| Crystal | Case | Functional | Remark | Result |
|---|---|---|---|---|
| formation of [GeCl₄] and H₂O from [GeCl₃(OH)], Cl⁻ and H⁺ in aqueous solution | - | PBE0-D3(BJ)/SMD//B3LYP-D4 with no outer waters and a literature proton hydration energy | not checked against measurements, and ωB97M-V/SMD's mean absolute error on binding constants is 8.1 log units | log_10 K (25 °C) 3.5 |
| reaction of [WO₂(OH)₂(H₂O)₂] with C₉H₇NO in water to give [WO₂(C₉H₆NO)(OH)(H₂O)] and 2 H₂O | ligand, in any protonation state: 8-hydroxyquinolinate | PBE0-D3(BJ)/SMD//B3LYP-D4 with 12 explicit outer waters | not checked against measurements, and ωB97M-V/SMD's mean absolute error on binding constants is 1.8 log units | log_10 K (25 °C) 9.7 |
| the aqueous equilibrium [Ti(OH)4(H2O)2] + C6H6O3 ⇌ [Ti(C6H5O3)(OH)3(H2O)] + 2 H2O | ligand, in any protonation state: maltolate | LC-ωPBE-D3(BJ)/SMD//B3LYP-D4 with no outer waters | not checked against measurements, and ωB97M-V/SMD's mean absolute error on binding constants is 8.1 log units | log_10 K (25 °C) 10.3 |
| ligand-exchange equilibrium [NbOF₃(OH)(H₂O)]⁻ + HF ⇌ [NbOF₄(H₂O)]⁻ + H₂O in water | - | r2SCAN-D4/SMD//B3LYP-D4 with no outer waters | not checked against measurements, and ωB97M-V/SMD's mean absolute error on binding constants is 8.1 log units | log_10 K (25 °C) 9.0 |
| reaction [Hf(OH)₄(H₂O)₂] + HSO₄⁻ + H⁺ ⇌ [Hf(SO₄)(OH)₂(H₂O)₃] + H₂O in aqueous solution | ligand, in any protonation state: sulfate | r2SCAN-D4/SMD//B3LYP-D4 with no outer waters and a literature proton hydration energy | not checked against measurements, and ωB97M-V/SMD's mean absolute error on binding constants is 8.1 log units | log_10 K (25 °C) 10.7 |
| the aqueous equilibrium [Ti(OH)4(H2O)2] + HF ⇌ [TiF(OH)3(H2O)2] + H2O | - | ωB97M-V/SMD//B3LYP-D4 with 12 explicit outer waters plus a DLPNO-CCSD(T) correction found without them | not checked against measurements, and ωB97M-V/SMD's mean absolute error on binding constants is 1.8 log units | log_10 K (25 °C) 7.3 |
| formation of [TiCl₄(H₂O)₂] and H₂O from [TiCl₃(OH)(H₂O)₂], Cl⁻ and H⁺ in aqueous solution | - | LC-ωPBE-D3(BJ)/SMD//B3LYP-D4 with no outer waters and a literature proton hydration energy | not checked against measurements, and ωB97M-V/SMD's mean absolute error on binding constants is 8.1 log units | log_10 K (25 °C) 1.0 |
| reaction of [Ti(OH)₄(H₂O)₂] with C₄H₆O₄ in water to give [Ti(C₄H₅O₄)(OH)₃(H₂O)] and 2 H₂O | ligand, in any protonation state: succinate | r2SCAN-D4/SMD//B3LYP-D4 with 12 explicit outer waters | not checked against measurements, and ωB97M-V/SMD's mean absolute error on binding constants is 1.8 log units | log_10 K (25 °C) 5.4 |
| ligand-exchange equilibrium [SbF(OH)₅]⁻ + HF ⇌ [SbF₂(OH)₄]⁻ + H₂O in water | - | ωB97M-V/SMD//B3LYP-D4 with 12 explicit outer waters | not checked against measurements, and ωB97M-V/SMD's mean absolute error on binding constants is 1.8 log units | log_10 K (25 °C) 4.9; standard reaction Gibbs energy at 25 °C -27.8 kJ mol⁻¹ |
| substitution step from [GeF₃(OH)(H₂O)₂] + HF to [GeF₄(H₂O)₂] + H₂O in water | - | r2SCAN-D4/SMD//B3LYP-D4 with no outer waters | not checked against measurements, and ωB97M-V/SMD's mean absolute error on binding constants is 8.1 log units | log_10 K (25 °C) 6.9 |
| substitution step from [Zr(OH)₄(H₂O)₂] + NH₃ to [Zr(NH₃)(OH)₄(H₂O)] + H₂O in water | - | r2SCAN-D4/SMD//B3LYP-D4 with no outer waters | not checked against measurements, and ωB97M-V/SMD's mean absolute error on binding constants is 8.1 log units | log_10 K (25 °C) 2.4 |
| substitution step from [CrO₂(O₂)(H₂O)] + H₂O₂ to [CrO(O₂)₂(H₂O)] + H₂O in water | ligand, in any protonation state: peroxide | ωB97M-V/C-PCM//B3LYP-D4 with no outer waters | not checked against measurements, and ωB97M-V/SMD's mean absolute error on binding constants is 8.1 log units | log_10 K (25 °C) 6.0 |
| the aqueous equilibrium [Hf(HO2)(OH)3(H2O)2] + H2O2 ⇌ [Hf(HO2)2(OH)2(H2O)2] + H2O | ligand, in any protonation state: peroxide | ωB97M-V/SMD//B3LYP-D4 with 12 explicit outer waters | not checked against measurements, and ωB97M-V/SMD's mean absolute error on binding constants is 1.8 log units | log_10 K (25 °C) -0.1; standard reaction Gibbs energy at 25 °C 0.6 kJ mol⁻¹ |
| ligand-exchange equilibrium [AsO₂(OH)₂]⁻ + C₄H₆O₆ ⇌ [As(C₄H₃O₆)(OH)₃]⁻ + H₂O in water | ligand, in any protonation state: L-tartrate | ωB97M-V/SMD//B3LYP-D4 with 12 explicit outer waters plus a DLPNO-CCSD(T) correction found without them | not checked against measurements, and ωB97M-V/SMD's mean absolute error on binding constants is 1.8 log units | log_10 K (25 °C) -5.3 |
| substitution step from [TaO(OH)₃(H₂O)₂] + H₂O₂ to [Ta(O₂)(OH)₃(H₂O)₂] + H₂O in water | ligand, in any protonation state: peroxide | ωB97M-V/SMD//B3LYP-D4 with 12 explicit outer waters | not checked against measurements, and ωB97M-V/SMD's mean absolute error on binding constants is 1.8 log units | log_10 K (25 °C) 3.2; standard reaction Gibbs energy at 25 °C -18.0 kJ mol⁻¹ |
| aqueous equilibrium [MoO(O2)2(OH)]⁻ + H2O2 ⇌ [MoO(HO2)(O2)2(H2O)]⁻ | ligand, in any protonation state: peroxide | DLPNO-CCSD(T)/CBS//B3LYP-D4 plus ωB97M-V/SMD solvation with no outer waters | not checked against measurements, and ωB97M-V/SMD's mean absolute error on binding constants is 8.1 log units | log_10 K (25 °C) -1.1 |
| formation of [HfCl(OH)₃(H₂O)₂] and H₂O from [Hf(OH)₄(H₂O)₂], Cl⁻ and H⁺ in aqueous solution | - | DLPNO-CCSD(T)/CBS//B3LYP-D4 plus ωB97M-V/SMD solvation with no outer waters and a literature proton hydration energy | not checked against measurements, and ωB97M-V/SMD's mean absolute error on binding constants is 8.1 log units | log_10 K (25 °C) 12.2 |
| Cl⁻ substitution at [TiOCl₃(OH)]²⁻ in water (consuming H⁺ and giving [TiOCl₄]²⁻ + H₂O) | - | PBE0-D3(BJ)/SMD//B3LYP-D4 with no outer waters and a literature proton hydration energy | not checked against measurements, and ωB97M-V/SMD's mean absolute error on binding constants is 8.1 log units | log_10 K (25 °C) 10.7 |
| substitution step from [ZrF(OH)₃(H₂O)₂] + HF to [ZrF₂(OH)₂(H₂O)₂] + H₂O in water | - | r2SCAN-D4/SMD//B3LYP-D4 with 12 explicit outer waters | not checked against measurements, and ωB97M-V/SMD's mean absolute error on binding constants is 1.8 log units | log_10 K (25 °C) 7.5 |
| reaction of [Hf(C₂H₅NO₂)(OH)₄(H₂O)] with C₂H₅NO₂ in water to give [Hf(C₂H₄NO₂)₂(OH)₂(H₂O)] and 2 H₂O | ligand, in any protonation state: glycinate | DLPNO-CCSD(T)/CBS//B3LYP-D4 plus ωB97M-V/SMD solvation with no outer waters | not checked against measurements, and ωB97M-V/SMD's mean absolute error on binding constants is 8.1 log units | log_10 K (25 °C) 7.4 |
| the aqueous equilibrium [Ti(OH)4(H2O)2] + C2F3O2⁻ + H⁺ ⇌ [TiO(C2F3O2)(OH)(H2O)3] + H2O | ligand, in any protonation state: trifluoroacetate | ωB97M-V/SMD//B3LYP-D4 with 12 explicit outer waters plus a DLPNO-CCSD(T) correction found without them | not checked against measurements, and ωB97M-V/SMD's mean absolute error on binding constants is 1.8 log units | log_10 K (25 °C) 15.3 |
| the aqueous equilibrium [B(OH)4]⁻ + C3H4O4 ⇌ [B(C3H2O4)(OH)2]⁻ + 2 H2O | ligand, in any protonation state: malonate | PBE0-D3(BJ)/SMD//B3LYP-D4 with no outer waters | not checked against measurements, and ωB97M-V/SMD's mean absolute error on binding constants is 8.1 log units | log_10 K (25 °C) 12.2 |
| the aqueous equilibrium [WO3(O2)]²⁻ + H2O2 ⇌ [WO(O2)2(OH)2]²⁻ | ligand, in any protonation state: peroxide | LC-ωPBE-D3(BJ)/SMD//B3LYP-D4 with no outer waters | not checked against measurements, and ωB97M-V/SMD's mean absolute error on binding constants is 8.1 log units | log_10 K (25 °C) 2.2 |
| substitution step from [Sn(OH)₄(H₂O)₂] + NH₃ to [Sn(NH₃)(OH)₄(H₂O)] + H₂O in water | - | ωB97M-V/SMD//B3LYP-D4 with no outer waters | not checked against measurements, and ωB97M-V/SMD's mean absolute error on binding constants is 8.1 log units | log_10 K (25 °C) 5.5; standard reaction Gibbs energy at 25 °C -31.4 kJ mol⁻¹ |